DFT results

| Compound | Space group | Method | ρλ along the worst axis [×10⁻¹⁶ Ω m²] |
|---|---|---|---|
| trigonal Ba₂RhBi₆ | P-3m1 | r2SCAN+rVV10 | 38.0 |